formula & symmetry & system & functional & remark & result \\
\hline
clean diamond(100)-(2×1) surface with symmetric dimers & - & N atom (in C4H12NSi; bonded to 2 C and Si) of reacted SiMe3(NMe2) (split into C4H12NSi (on C) and CH3 (on C)), areal coverage of 0.99 per square nanometer & r2SCAN ΔSCF on r2SCAN+rVV10 geometries & not checked against measurements; other products may be lower & N 1s CLS (reference: N bonded to 2 C and 1 Si in gaseous TMSDMA) 0.36 eV; initial-state shift ΔE$_{init}$(N 1s) relative to N bonded to 2 C and Si in a free Me3SiNMe2 molecule 2.35 eV; final-state component of the N 1s CLS vs N bonded to 2 C and Si in Me3SiNMe2(g) -1.99 eV \\
Co & No. 225 & free-standing wire, 0.83 nm across and running along [111],, 31-atom repeat unit, axial transport at 300 K & PBEsol & not checked against measurements; a lower magnetic state may have been missed & G$_{ball}$ 4.55 G₀; area-normalized ballistic conductance 0.658 ×10¹⁵ S/m²; Sharvin conductance per unit area relative to the bulk value 0.402; bulk-normalized conductivity (CRTA, same τ as bulk) 0.426; majority-spin ballistic conductance fraction G$_{maj}$/(G$_{maj}$ + G$_{min}$) 56 % \\
splitting of Ru(CO)$_{4}$* into Ru(CO)$_{3}$* and CO* on the aluminum-terminated (100) face of RuAl already carrying 13.0 adsorbed hydrogen atoms per square nanometer & - & simulation cell of 1.07 nm² in the surface plane & rev-vdW-DF2 & this method missed its lab check on clean surfaces' barriers; the saddle has no imaginary mode on a rigid slab; the layer rearranges into a higher form than its reference, and a lower one may exist & transition-state energy referenced to the vapour-phase reactant -2.88 eV; coverage-induced shift of the transition-state energy from its clean-surface value, both relative to the gas phase 0.17 eV \\
HfO$_{2}$ with the monoclinic P21/c structure and 6.25% cationic substitution by Sn & - & in-plane lattice fixed to the polar phase's (001) plane at 0% biaxial strain, most stable orientation of this phase, one Hf$_{30}$Sn$_{2}$O$_{64}$ special quasirandom structure & r2SCAN+rVV10 & not checked against measurements & energy difference from the polar Pca2_1 film, E − E$_{film}$(Pca2_1) -33.2 meV per formula unit \\
Ge(001)-(2×1), bare except at the reaction site & - & reaction Si2H5* → SiH2* + SiH3* (decomposition of an adsorbed fragment; the group's SiH3 moves to a surface Ge atom that is bonded to its site, and its Si atom bonds to a surface Ge atom that is bonded to its site) at neighbouring atoms of two dimers in one row (Ge-Si2H5 and Ge-H), 2.56 nm² slab cell & HSE06-D3(BJ)//r2SCAN+rVV10 & not checked against measurements & E$_{rxn}$ to the product, at the best site located -0.25 eV \\
Si(111):H (1 H per top Si) + 1.7 HCl/nm² & - & recoil ejection of H from the surface, H knocked outward at 0° to the surface normal, no atom higher, 1 H-Si bond to the substrate, 1.15 nm² supercell at 0 K & PBEsol on r2SCAN geometries & the same calculation in r2SCAN missed its lab check on differences between elements' cohesive energies & ΔE for removal of neutral H to infinity (all atoms frozen) 3.65 eV \\
SiO2 on Si(001) under 1.5% biaxial compression & - & O atom (bonded to 2 Si at 1.60 to 1.64 Å with an angle of 142°; 2.7 Å from the defect's centre; 1.7 Å into the Si from the interface) at interstitial O (charge 0; 0.1 Å into the Si from the interface) in a stack & HSE06 ΔSCF & atoms' shifts narrowly missed their lab check; one small model of the interface; includes this model's interface dipole & O 1s binding energy shift relative to the average inside the defect-free amorphous SiO$_{2}$ -1.32 eV \\
carbon-doped polar orthorhombic Hf$_{0.5}$Zr$_{0.5}$O$_{2}$ (space group Pca2_1), C on 1.56% of anion sites, compensating V_O on 1.56% of O sites & - & stress-free, one SQS (Hf$_{16}$Zr$_{16}$CO$_{62}$), homogeneous switching, polar layers become spacers and spacers become polar & PBEsol & not checked against measurements & ΔE$_{sw}$ (switching barrier) 44.7 meV per formula unit; relative energy of the reversed state (initial state = 0, dopants not redistributed) 16.4 meV per formula unit; P$_{s}$ along c (ΔP/2) 49.6 μC/cm2 \\
CdF$_{2}$(111) & - & reaction CdI2* → Cd vacancy + CdI2(g) at a top Cd atom (originally bonded to 7 F), lateral cell area of 1.50 nm² & RPBE//r2SCAN+rVV10 & not checked against measurements; a state may be metastable & desorption energy (E$_{des}$) of the etch product 1.64 eV \\
MoSi$_{2}$ & No. 139 & In at an interstitial site & r2SCAN & not checked against measurements; may not be converged with the cell's size; a lower, disordered structure isn't counted; it pushes an atom of Si off its site & dissolution energy of In, referenced to bulk In 7.26 eV \\
Sr(C$_{3}$H$_{2}$O$_{4}$)(OH)(H$_{2}$O)$_{5}$⁻ (aq) & - & roughly dodecahedral, singlet, ligand bound by 2 carboxyl O; ligand, in any protonation state: malonate & B3LYP-D4/C-PCM with no outer waters & - & largest harmonic wavenumber 3830 cm⁻¹ \\
α-cristobalite SiO$_{2}$(101) with a single-silanol density of 4.9 nm⁻² & - & reaction O-AlEt(OH)* + H2O → O-Al(OH)2* + C2H6 (co-reactant's ligand exchange; following O-H* + AlEt3 → O-AlEt2* + C2H6 and then O-AlEt2* + H2O → O-AlEt(OH)* + C2H6; the grafted Al is bonded to one O and one OH of the surface), periodic cell with a 1.63 nm² cross section & r2SCAN+rVV10 & - & lower bound on the imaginary frequency of the transition state 1114 cm⁻¹ \\
a-SiCN:H (21 at.% H, Si$_{46}$N$_{32}$C$_{26}$H$_{28}$) & - & reaction Si-H + HCl → Si-Cl + H2 of one molecule with one Si-H bond, attack at Si with 1 H, 1 N and 2 C nearest neighbors, breaking a typical 1.49 Å bond to H, itself attached to 1 Si & r2SCAN+rVV10 & this method missed its lab check on reaction energies; the glass is a bond-switching model; other bonds change too; this glass's gap and easiest reactions may be those of defects & free energy change of the reaction at 25 °C with the by-product evolved as gas and every gaseous species at 1 bar -1.00 eV; free energy change of the reaction at 400 °C with the by-product evolved as gas and every gaseous species at 1 bar -0.91 eV; free energy change of the reaction at 900 °C with the by-product evolved as gas and every gaseous species at 1 bar -0.82 eV \\
amorphous In-Ga oxide (In:Ga = 3:1) & - & O atom (bonded to 2 In and 1 Ga; to 3 In and 1 Ga without the defect; 2.62 Å from the defect) at an O vacancy (charge 0; the missing O was bonded to 3 In and 1 Ga; nearest metals In at 1.5 Å, In at 2.4 Å, Ga at 2.5 Å, In at 2.6 Å and In at 2.8 Å) & HSE06 on r2SCAN geometries & such values missed their lab check; a learned potential made the glass; it may ionize in a larger cell; includes a lasting rearrangement of the glass; the sign means little, as η is near 1 & oxygen-17 quadrupolar coupling C_Q -3.31 MHz \\
amorphous indium gallium zinc oxide with an atomic ratio of In:Ga:Zn = 3:2:1 & - & O atom (bonded to 3 In; 3.19 Å from the defect) at an O vacancy holding one H (charge -1; as H on metal; the missing O was bonded to 1 In, 1 Ga and 2 Zn; nearest metals Ga at 1.8 Å, Zn at 2.1 Å, In at 2.4 Å, Zn at 2.7 Å and Ga at 3.2 Å) & r2SCAN & not checked against measurements; a learned potential made the glass; it may ionize in a larger cell; metals trap two of the electrons, and in HSE06 such forms are almost never as stable as charge +1; without the cell's charged background, about 0.2 eV higher per unit of positive charge; with the core hole its sign may differ & initial-state O 1s core-level binding energy shift relative to the O average in the defect-free film -0.34 eV; initial-state chemical shift of the O 1s XPS binding energy from the same atom's defect-free value -0.28 eV \\
decomposition Al(CH$_{3}$)$_{2}$Cl$_{2}$* → Al(CH$_{3}$)Cl$_{2}$* + CH$_{3}$* on CuAl(001) in its η2 phase (Al/Cu-terminated, axes b < c < a) & - & - & r2SCAN+rVV10//rev-vdW-DF2 & the same calculation in rev-vdW-DF2 missed its lab check & activation energy from the adsorbed reactant 0.34 eV \\
B1 MgO & - & Li substitutional on Mg neighboring a N substitutional on O, charge +3, spin 1/2, about Cs symmetry, nucleus: Mg with 6 O at 1.97 to 2.15 Å and 1 N at 2.46 Å, 2.46 Å from the atom with the most spin & HSE06 & the isotropic part lacks core polarization & isotropic part of the ²⁵Mg hyperfine tensor -1.82 MHz; axial component b of the ²⁵Mg hyperfine tensor (A$_{∥}$ = A$_{iso}$ + 2b) -0.38 MHz \\
wurtzite GaN & No. 186 & As substitutional on N neighboring a Fe substitutional on Ga, charge -1, spin 2, about C1 symmetry, nucleus: Ga with 4 N at 1.90 to 1.96 Å, 3.27 Å from the atom with the most spin & PBEsol on HSE06 geometries & - & ⁶⁹Ga quadrupolar coupling constant C$_{Q}$ -15.4 MHz; atomic spin population (Voronoi partitioning) 0.008 electrons \\
6-atom Pd cluster on the bare GaAs(110) surface & - & lowest-lying isomer found, unreacted with the support & r2SCAN+rVV10 & this method missed its lab check; an atom lies within the surface; a larger cell may hold a lower, longer shape; rests on an intact structure that is metastable against reacting with the surface; this method wrongly makes the bulk metal magnetic & E$_{form}$ per atom (vs. bulk metal) 0.48 eV \\
gas-phase dissociation Nb(vinyl)Cl4 → Nb(vinyl)Cl3 + Cl & - & - & CCSD(T)//ωB97X-D3(BJ) & not checked against measurements; some of this molecule's thresholds have a large triples correction & BDE at 0 K 3.13 eV \\
gaseous TiCl2(OtBu) & - & name: (tert-butoxo)dichlorotitanium & G0W0@ωB97X-D3(BJ)//ωB97X-D3(BJ) & not checked against measurements & binding energy of the occupied level numbered 19 from the HOMO, degenerate sets counted once 25.3 eV; binding energy of the occupied level numbered 20 from the HOMO, degenerate sets counted once 30.8 eV \\
a-InGaZnO$_{4}$ obtained at a quenching rate of 3 K ps⁻¹ & - & H atom (neighbours In at 1.77 Å (which has 3 O), Ga at 1.94 Å (4 O); nearest O at 2.30 and 2.65 Å) at an O vacancy with one H 2.5 Å away (charge 0; as H on metal; the missing O was bonded to 3 In; the metals nearest to the vacant site are In at 2.1 Å, In at 2.1 Å, In at 2.2 Å, Zn at 2.9 Å and Ga at 3.5 Å) & LAK on r2SCAN geometries & not checked against measurements; a learned potential made the glass; it may ionize in a larger cell; this form is never the stable one in HSE06 & isotropic part of the ¹H hyperfine tensor 105 MHz; principal value of A(¹H) with the smallest magnitude 103 MHz; principal value of A(¹H) with the second-largest magnitude 104 MHz; ¹H hyperfine coupling tensor principal component (largest in magnitude) 108 MHz \\
wurtzite AlN & No. 186 & Sc substitutional on Al neighboring a vacant Al site, charge -2, spin 1/2, about C1 symmetry, nucleus: N with 3 Al at 1.87 to 1.89 Å, with the most spin & HSE06 & - & ¹⁴N Fermi contact hyperfine constant 29.8 MHz; ¹⁴N anisotropic hyperfine constant b (A∥ = a + 2b) 37.6 MHz; quadrupolar coupling constant C$_{Q}$ for nitrogen-14 5.48 MHz; asymmetry of the EFG tensor 0.04; atomic spin population (Voronoi partitioning) 0.830 electrons; integrated s spin density inside the atomic PAW sphere 0.021 electrons \\
O_i near the a-HfO$_{2}$/a-InGaZn$_{4}$O$_{7}$ interface & - & interface 2, depth 0.3 Å (a-HfO$_{2}$), coordinated by 1 O at charge +2 and by 1 Hf, 1 In, 1 Zn at charge -2 & HISS & one site in one model; includes a wider rearrangement of the stack; the defect moves or rebonds away from this site; not converged with the cell's size; the same calculation in HSE06 missed its lab check & effective correlation energy U_eff at charge state -1 -0.67 eV \\